Calculated properties

## HfO$_{2}$ in the tetragonal P42/nmc structure with Al replacing 12.5% of the cations and F replacing 6.25% of the anions, 0 GPa, Hf$_{28}$Al$_{4}$O$_{60}$F$_{4}$ quasirandom supercell, single configuration
LDA results
remark: the same calculation in r2SCAN+rVV10 missed its lab check; the tetragonal cell is distorted, and is tetragonal only on average; the cell is held, and may deform if free; functionals disagree widely
ε$_{r}$^S (static, mean): 30.6
smallest eigenvalue of the static ε$_{r}$ tensor at zero strain change: 18.6
intermediate principal low-frequency dielectric constant at constant strain, ionic plus electronic: 35.9
greatest principal value of the static relative permittivity tensor at zero strain change: 37.4

## Si-terminated bare CoSi$_{2}$(111) surface (outermost trilayer Si-Co-Si), surface Si atom (bonded to 3 Co and 3 Si, and to F of the adsorbate; 0.1 Å below the adsorbate-free surface's top heavy atom; one of 2 alike) beside reacted NF3 (split into N (on Co and Si) and 3 × F (on Si)), coverage = 0.91/nm2
PBEsol ΔSCF on r²SCAN+rVV10 geometries results
remark: its lab check passed, but had no case like this; other products may be lower
binding energy of the Si 2p3/2 photoemission line (zero at the Fermi level, calibrated using one measured line): 100.04 eV
Si 2p3/2 binding energy shift relative to the substrate peak: 0.46 eV

## α-quartz SiO$_{2}$ [P3$_{2}$21], complex formed by Mg replacing Si and a H interstitial, spin magnetic moments of 0 and 1 μB in charge states +1 and 0, respectively, metastable in charge state +1
r2SCAN results
remark: it has rearranged away from the named sites; one vibration describes it poorly; from an extrapolated curve; such values missed their lab check
Huang–Rhys S of the final charge state +1 after a vertical transition at the geometry of charge state 0: 43

## amorphous InGaZnO4 of low density (4.75 g/cm³), Zn atom (bonded to 4 O; 2.47 Å from the defect) at interstitial H (charge -1; as a hydroxyl; nearest metals Zn at 2.5 Å, In at 2.8 Å, Ga at 2.9 Å, In at 2.9 Å and Ga at 3.5 Å)
r2SCAN results
remark: not checked against measurements; a learned potential made the glass; it may ionize in a larger cell; metals trap two of the electrons, and in HSE06 such forms are almost never as stable as charge +1; includes a lasting rearrangement of the glass; without the cell's charged background, about 0.2 eV higher per unit of positive charge; with the core hole its sign may differ
Zn 1s BE shift (initial state only) vs. mean Zn BE of the defect-free film: -0.04 eV
initial-state chemical shift of the Zn 1s XPS binding energy from the same atom's defect-free value: 0.13 eV

## the reaction tmeda* + O* → CH3N(CH3)CH2CHN(CH3)CH3* + OH* on Ni(111), tmeda: tetramethylethylenediamine
rev-vdW-DF2 results
remark: not checked against measurements
reaction energy at infinite separation of the adsorbed species: -0.02 eV

## MoOCl$_{3}$* → MoCl$_{3}$* + O* on the Mo/Si-terminated (110) surface of tetragonal MoSi$_{2}$
r²SCAN+rVV10//rev-vdW-DF2 results
remark: the same calculation in rev-vdW-DF2 missed its lab check; no saddle, as the path falls straight to the products
E$_{a}$ along the proposed path (from the adsorbed reactant): 0.37 eV
barrier along the proposed path, relative to the gas-phase reactant: -4.31 eV

## Ru(CO)$_{2}$ on N-precovered Ru(0001) (3.9 N/nm²), surface cell area 1.02 nm²
rev-vdW-DF2 results
remark: the search may have missed a lower arrangement of the layer
nearest-neighbour distance from adsorbate Ru to surface Ru: 2.61 angstrom
longest intra-adsorbate Ru-C bond length: 1.90 angstrom
d_C–O of the adsorbed species: 1.16 angstrom

## the gas-phase dissociation Sn(vinyl)⁻ → Sn⁻ + C2H3
ωB97M-V//ωB97X-D3(BJ) results
remark: not checked against measurements
0 K dissociation energy: 2.53 eV

## clean Mo(110), surface Mo atom (bonded to H and 10 Mo, and to C of the adsorbate; level with the adsorbate-free surface's top heavy atom; one of 2 alike) beside intact adsorbed MgCp2, coverage = 0.89/nm2
RPBE ΔSCF on r²SCAN+rVV10 geometries results
remark: its lab check passed, but had no case like this; partly dissociated, with a bond stretched by over 18%
binding energy of the Mo 3d5/2 photoemission line (zero at the Fermi level, calibrated using one measured line): 227.64 eV
Mo 3d5/2 binding energy shift relative to the substrate peak: -0.26 eV

## t-ZrO$_{2}$:Ba (P42/nmc) with 3.12% Ba on the cation sublattice and 1.56% charge-compensating V_O on the O sublattice, in-plane cell vectors of the polar phase's (001) plane scaled by -2% biaxial strain, own orientation of lowest energy, one special quasi-random Zr$_{31}$BaO$_{63}$ cell
LDA results
remark: not checked against measurements
calculated bandgap energy (counting any defect levels): 3.78 eV

## isolated slab with 2 metal-atom layers built from bulk P21/c Hf$_{0.5}$Zr$_{0.5}$O$_{2}$ in the (001) orientation, Hf and Zr ordered in alternating planes, 2 × (O → 2 F) per face per 27 Å² surface cell
r²SCAN+rVV10 results
remark: not checked against measurements; the k-mesh can miss a band edge
E$_{vac}$ − E$_{VBM}$ at the surface with the higher E$_{vac}$: 10.00 eV
surface ionization potential on the side where the vacuum level lies lower: 9.90 eV
electron affinity of the surface with the higher vacuum level: 4.81 eV
electron affinity χ at the face with the lower vacuum level: 4.71 eV
calculated bandgap energy (counting any surface states): 5.19 eV

## tetragonal HfSiO$_{4}$ [I4$_{1}$/amd], complex formed by B replacing Si and a missing O atom, most favourable atomic arrangement for each defect charge
HSEsol results
remark: not checked against measurements
donor level (+1/0) above E$_{v}$: 4.89 eV
pressure derivative of the (+1/0) level position above the valence-band maximum: -2 meV/GPa
pressure coefficient of the (+1/0) transition level relative to the conduction band, as depth below the CBM: 24 meV/GPa

## a-In-Zn-O (cation ratio In:Zn = 1:3), Zn atom (bonded to 4 O at 1.96 to 2.03 Å) (the lower in coupling of 2 such), defect-free quenched configuration #4
LAK on r²SCAN geometries results
remark: such values missed their lab check; a learned potential made the glass
nuclear quadrupole coupling constant C_Q of ⁶⁷Zn: 9.3 MHz

## rhombohedral AlF$_{3}$, Ta replacing Al
HSE06 results
remark: spin-orbit coupling matters here, and is left out; less sure for a partly filled d or f shell; the host's gap may be too narrow
double acceptor level (-1/-2) above E$_{v}$: 10.08 eV
double acceptor level (-1/-2) below E$_{c}$: 0.46 eV

## Ga dangling bond back-bonded to three N atoms near the HfO$_{2}$/GaN(0001) interface, 0.7 Å into the GaN from interface 1, the Ga face, (0001), of GaN against HfO2, total charge 0, reaction: Ga• + H2 → Ga-H + H
RPBE results
remark: one path at one site in one model; the released atom ends up bonded, not free; a doubtful saddle; no saddle lies above both ends; not checked against measurements
energy of the transition state with respect to the neutral dangling bond plus free H$_{2}$: 1.56 eV

## holes self-trapped as a peroxide in the +2 charge state in amorphous indium gallium oxide (In:Ga atomic ratio 3:1), on atoms within a few Å of an O site at the VBM, initial O–In bond lengths 2.05, 2.14 and 2.19 Å
HISS results
remark: a learned potential made the glass; not checked against measurements, and a related check on crystals missed; one site in one model
transition level (+2/0) below E$_{c}$: 1.48 eV
transition level (+2/0) above E$_{v}$: 1.61 eV

## gaseous YCp2, name: bis(cyclopentadienyl)yttrium
ωB97M-V without VV10//ωB97X-D3(BJ) results
remark: not checked against measurements
isotropic static electronic polarizability: 31.8 Å³

## diamond cubic Si [Fd$\bar{3}$m], complex formed by Sn on a lattice site and Zn on a lattice site, charge -1, spin 1/2, about C3v symmetry, nucleus: Si with 1 Zn at 2.33 Å and 3 Si at 2.33 to 2.35 Å, 3.83 Å from the atom with the most spin, mean of 3 alike
PBEsol on HSE06 geometries results
remark: the isotropic part lacks core polarization
isotropic part of the ²⁹Si hyperfine tensor: -4.97 MHz
b(²⁹Si) (A∥ = a + 2b): -3.33 MHz

## rhombohedral LiNbO$_{3}$ [R3c], In replacing Nb, at the chemical-potential limit giving the lowest formation energy, Δμ(In) = -2.98 eV, Δμ(Nb) = -7.72 eV (elemental references)
r²SCAN with HSE06 band edges results
remark: an unsure finite-size correction; not checked against measurements
E$_{f}$(q = +4, E$_{F}$ = E$_{VBM}$): -0.30 eV

## bare TiN(100), reaction [C6H6N]* + Ru(tmm)(CO)3 → [C6H6N]Ru(tmm)(CO)2* + CO (Ru(tmm)(CO)3 = tricarbonyl(trimethylenemethane)ruthenium) at a full inhibitor layer of aniline (bound by aniline → C6H6N* + ½ H2; 4.5 per nm²), less one molecule per cell,, 1.78 nm² cell, gas at 10 Pa
transition-state theory on r²SCAN+rVV10 results
remark: not checked against measurements; an unconfirmed saddle; with estimated vibrations
log10 of the pre-exponential factor for the reaction from the adsorbed state in s⁻¹ at 250 °C: 13.1
log10 of the first-order rate constant for reaction of the adsorbed species, in s⁻¹, at 250 °C: -9.6

## a-Ga-Zn-O (cation ratio Ga:Zn = 1:2), O atom (bonded to 1 Ga and 3 Zn; 3.98 Å from the defect) at interstitial H (charge -1; as a hydroxyl; nearest metals Zn at 2.4 Å, Ga at 2.4 Å, Zn at 2.4 Å, Zn at 2.7 Å and Zn at 2.7 Å)
LAK on r²SCAN geometries results
remark: such values missed their lab check; a learned potential made the glass; metals trap two of the electrons, and in HSE06 such forms are almost never as stable as charge +1
C_Q(¹⁷O): -2.63 MHz

## amorphous In-Zn oxide (In:Zn = 1:1), hydroxyl's O at interstitial H (charge +1)
LAK ΔSCF on r²SCAN geometries results
remark: a learned potential made the glass; some sites aren't minima in HSE06; most sites include a lasting rearrangement of the glass
dispersion (1 s.d.) of oxygen 1s core-level shifts among 15 sites: 0.50 eV

## Pca21 Al:HfO$_{2}$ (12.5% Al on the cation sublattice, 3.12% compensating V_O on the O sublattice, dopants filling adjacent (001) cation planes in sequence), no applied stress, Hf$_{28}$Al$_{4}$O$_{62}$ model cell, single-domain crystal, axis convention: 1 the longest axis, 3 parallel to P on the fluorite-referenced branch
PBEsol results
remark: not checked against measurements
elastic stiffness constant C$_{11}$: 281 GPa
elastic stiffness constant C$_{22}$: 368 GPa
elastic stiffness constant C$_{33}$: 367 GPa
elastic stiffness constant C$_{23}$: 124 GPa
elastic stiffness constant C$_{13}$: 76 GPa
elastic stiffness constant C$_{12}$: 115 GPa

## amorphous Si3N4 with 4.3 NH2 and 4.3 NH per nm², reaction [C2F3O2]* + HfCp(NMe2)3 → NMe2* + [C2F3O2]Hf(C5H5)(NMe2)2 (HfCp(NMe2)3 = (cyclopentadienyl)tris(dimethylamido)hafnium) at a full inhibitor layer of CF3COOH (bound by CF3COOH + NH2* → C2O2F3* + NH3; 3.4 per nm²), less one molecule per cell,, 1.16 nm² cell, gas at 10 Pa
transition-state theory on optB88-vdW//r²SCAN+rVV10 results
remark: not checked against measurements; a higher saddle may lie on the way; an unconfirmed saddle; its edge-sharing tetrahedra may be unusually reactive; one patch of a glass that a learned potential made; the slab has a lower form; with estimated vibrations
common logarithm of the net per-site reaction rate in s⁻¹ at 150 °C, competition from other reactions ignored: -32.4
common logarithm of the net per-site reaction rate in s⁻¹ at 250 °C, competition from other reactions ignored: -27.3
common logarithm of the net per-site reaction rate in s⁻¹ at 350 °C, competition from other reactions ignored: -24.0